Formula & Space group & System & Method & Remark & Result & expt. \\
\hline
TiPtS$_2$Se$_2$ & Pm & - & PBE+D3(BJ) & - & lowest zone-center optical phonon frequency (negative if imaginary) 95.98 cm^-1 & - \\
Ge$_2$Sn & P$\bar{3}$m1 & - & GFN1-xTB (tight binding) & - & lowest zone-center optical phonon frequency (negative if imaginary) 35.59 cm^-1 & - \\
Li$_2$Ga$_2$SSe$_3$ & P3m1 & - & PBE+D3(BJ) & - & lowest zone-center optical phonon frequency (negative if imaginary) -124.2 cm^-1 & - \\
ordered Hg$_{0.25}$Zn$_{0.75}$S & P3m1 & - & GGA-PBE & - & lowest zone-center optical phonon frequency (negative if imaginary) 30.22 cm^-1 & - \\
ordered Si$_{0.5}$Ge$_{0.25}$Sn$_{0.25}$ & R3m & +2.4% uniaxial strain along [1-100] & r²SCAN & doubtful: differences from other cells or methods may come from unequal k-meshes, smearings or other settings & lowest zone-center optical phonon frequency (negative if imaginary) 65.17 cm^-1 & - \\
ZnAl$_2$SnO$_6$ & P$\bar{3}$m1 & - & SevenNet-l3i5+D3(BJ) (machine-learned potential) & - & lowest zone-center optical phonon frequency (negative if imaginary) 60.21 cm^-1 & - \\
wurtzite MgO & - & +1.12% shear strain between [1-100] and [11-20] & PET-OMAD-S (machine-learned potential) & - & lowest zone-center optical phonon frequency (negative if imaginary) 183.5 cm^-1 & - \\
IrCoAl2 & Fm-3m & - & LDA & - & lowest zone-center optical phonon frequency (negative if imaginary) 206.0 cm^-1 & - \\
CdZnSSe & P3m1 & - & RPBE & - & lowest zone-center optical phonon frequency (negative if imaginary) 49.12 cm^-1 & - \\
Ba$_{10}$InAl$_{10}$Sn & Pmm2 & - & MACE-MPA-0 (machine-learned potential) & - & lowest zone-center optical phonon frequency (negative if imaginary) 33.32 cm^-1 & - \\
wurtzite CdSe & - & +2% uniaxial strain along [0001] & GGA-PBEsol & - & lowest zone-center optical phonon frequency (negative if imaginary) 32.14 cm^-1 & - \\
C & - & 2D sheet, +2% uniaxial strain in its plane, at right angles to a shortest lattice vector, other dimensions held & GFN1-xTB (tight binding) & - & lowest zone-center optical phonon frequency (negative if imaginary) 778.1 cm^-1 & - \\
1T-PtSe$_2$ & P$\bar{3}$m1 & - & LDA & - & lowest zone-center optical phonon frequency (negative if imaginary) 160.8 cm^-1 & - \\
TiS$_2$ & - & 2D sheet & LDA & - & lowest zone-center optical phonon frequency (negative if imaginary) 184.4 cm^-1 & - \\
rock-salt VC & Fm$\bar{3}$m & +2% biaxial strain in the (001) plane, other dimensions held & PET-OMat-S (machine-learned potential) & - & lowest zone-center optical phonon frequency (negative if imaginary) 502.5 cm^-1 & - \\
PaOBr$_3$ & C2/m & - & rVV10 & - & lowest zone-center optical phonon frequency (negative if imaginary) 27.17 cm^-1 & - \\
InGaPAs & R3m & +1% biaxial strain in the (0001) plane & GGA-PBE & - & lowest zone-center optical phonon frequency (negative if imaginary) 56.42 cm^-1 & - \\
Mg$_2$ZnO$_3$ & P$\bar{3}$m1 & +2% biaxial strain in the (0001) plane & rigid-ion Morse (force field) & - & lowest zone-center optical phonon frequency (negative if imaginary) 146.8 cm^-1 & - \\
GaAlSb2 & R3m & - & GGA-PBEsol & - & lowest zone-center optical phonon frequency (negative if imaginary) 43.96 cm^-1 & - \\
anatase TiO$_2$ & I4$_1$/amd & -0.75% uniaxial strain along [001] & Buckingham (force field) & - & lowest zone-center optical phonon frequency (negative if imaginary) 227.1 cm^-1 & - \\
NaAgCl2 & R-3m & - & PET-OMat-S (machine-learned potential) & - & lowest zone-center optical phonon frequency (negative if imaginary) 69.22 cm^-1 & - \\
B$_2$NP & R3m & - & RPBE & - & lowest zone-center optical phonon frequency (negative if imaginary) 301.8 cm^-1 & - \\
Sc$_3$NTe$_3$ & P$\bar{6}$2m & - & GGA-PBE & - & lowest zone-center optical phonon frequency (negative if imaginary) 37.51 cm^-1 & - \\
BaPbZr$_2$O$_6$ & I4mm & - & MACE-MPA-0 (machine-learned potential) & - & lowest zone-center optical phonon frequency (negative if imaginary) -38.53 cm^-1 & - \\
GeSiO4 & Pmn21 & - & GGA-PBEsol & - & lowest zone-center optical phonon frequency (negative if imaginary) 177.8 cm^-1 & - \\
ZnIn2Te4 & I-4 & at 3 GPa & PET-OMat-S (machine-learned potential) & - & lowest zone-center optical phonon frequency (negative if imaginary) 47.55 cm^-1 & - \\
ScSr2NbO6 & P4/mmm & - & GGA-PBEsol & - & lowest zone-center optical phonon frequency (negative if imaginary) -150.6 cm^-1 & - \\
MgHg$_2$Zn$_5$Te$_8$ & P3m1 & - & PET-MAD-S 1.6 (machine-learned potential) & - & lowest zone-center optical phonon frequency (negative if imaginary) 15.41 cm^-1 & - \\
ordered Sc$_{0.5}$Ga$_{0.5}$N & P4/mmm & - & SevenNet-0 (machine-learned potential) & - & lowest zone-center optical phonon frequency (negative if imaginary) 131.9 cm^-1 & - \\
ZrTaSiN & R3m & - & MACE-MPA-0 (machine-learned potential) & - & lowest zone-center optical phonon frequency (negative if imaginary) 94.62 cm^-1 & - \\
LaAlO$_3$ & P3m1 & - & GGA-PBE & - & lowest zone-center optical phonon frequency (negative if imaginary) 108.0 cm^-1; ⟨ε$_∞$⟩ 4.483; directionally averaged long-wavelength refractive index 2.117; refractive index difference n$_e$ − n$_o$ -0.112 & LaAlO3 (R-3c): refractive index = 2 (single crystal, at 611 nm); LaAlO3 (phase not stated): electronic permittivity = 4 \\
Al$_2$AsBi & R3m & - & LDA & - & lowest zone-center optical phonon frequency (negative if imaginary) 47.03 cm^-1 & - \\